Computed values

At the BEEF-vdW against the same mixture relaxed again level, La3Ni2B2N3 (I4/mmm) (compare: mixture) shows a BEEF-vdW energy relative to the mixture of competing phases of 10 meV/atom. At the a search for surface states (r2SCAN) level, wurtzite-derived Mg2PN3 (remark: may differ on a face or cut of like energy) shows a calculated intrusion of empty surface bands into the bulk gap of 1.59 eV, a calculated extent of occupied surface states into the band gap of 0.02 eV and a calculated portion of the bandgap spanned by surface states of 1.61 eV. At the r²SCAN level, He in an interstitial position (He_i) in Ti3ZnN (Cmcm) shows an Eb of one added He atom of -2.68 eV, a change in cell volume induced by one extra helium atom of 4.8 Å³ and a total magnetic moment of the cell with one extra He atom relative to the pristine cell of 0.00 Bohr magnetons. At the r2SCAN+rVV10 level, ZnVB4C16N16 (P-3m1) shows a ρ_calc of 1.71 g/cm3, an E_compound − E_competing phases of 552 meV/atom and a cohesive energy (E_coh) of 5.95 eV atom⁻¹. According to r²SCAN, the Mn3Co3Ga2 (11-20) surface (R3m) (remark: on (11−20)) has a dissociative adsorption barrier of gas-phase H2O (r2SCAN) of 0.00 eV. At the r2SCAN+rVV10 level, Sc3SnN (Pm-3m) shows a ρ_calc of 5.10 g/cm3, a cohesive energy (E_coh) of 5.52 eV atom⁻¹ and a DOS at EF of 0.565 per eV per atom. At the r²SCAN level, BaGeTeO6 (P-6c2) shows a separation between the STH level and the top of the valence band of 2.52 eV and an EST(h⁺) of 0.852 eV. At the r²SCAN level, the La12Ga20O47Te (0 0 1) surface (P1) shows a surface energy σ of 1.03 J/m2. At the r²SCAN level, MgVO3 (Cmcm) (bands: r2scan) shows a W (frontier d-orbital bandwidth) of 0.75 eV, a dominant hopping parameter t for the frontier d bands of 0.125 eV and a frontier d-level spread of 0.00 eV. According to QSGW with the vertex, K2GeAs2 (Ibam) has a vertex-corrected QSGW band gap of 2.12 eV and a minimum direct band gap from QSGW with vertex corrections of 2.27 eV. At the the study of adsorption in HSE06+D4 (starting from r2SCAN+rVV10's structures) level, the AgIn3Sb2Te2 (1 0 0) surface (P-4m2) (slab: large) shows a HSE06+D4 adsorption energy of hydrogen of 0.35 eV. At the r²SCAN level, Ba2GeN (P21/c) shows a bulk elastic modulus of 26 GPa. At the r²SCAN level, Gd(SeO3)Cl (Pnma) (remark: the magnetic order is undecided) shows a net magnetization of 0.00 Bohr magnetons per atom. At the r²SCAN level, Mg3Ag7In2 (I4/mmm) shows a formation energy from the elements of -0.15 eV atom⁻¹. According to r2SCAN+rVV10, Cu4ZrTe4 (P-43m) has a net magnetization of 0.00 Bohr magnetons per atom. At the r²SCAN level, MgCd2Te3 (Cc) shows a bulk elastic modulus of 39 GPa.